- Al₄GaN₅ [R-3m]: r²SCAN+D3(BJ) E_form -1.27 eV/atom